First-principles data

Compound & Symmetry & Method & Magnetization M [μ_B/atom] \\
\hline
Si5As6H2 & I-43m & r²SCAN & 0.0 \\
tetragonal In4S5 & No. 87 & r2SCAN+rVV10 & 0.0 \\
orthorhombic Mg2PdO4 & No. 65 & r²SCAN & 0.0 \\
rhombohedral Mg3Si5As6 & No. 146 & r2SCANh & 0.0 \\
Be2GeO4 & I-42d & PBE0 & 0.0 \\
tetragonal V2B & No. 136 & r²SCAN & 0.0 \\
BeSnSiO5 & P21/m & r²SCAN & 0.0 \\
monoclinic ordered Ba0.5Ca0.5ZnO2 & No. 14 & r²SCAN & 0.0 \\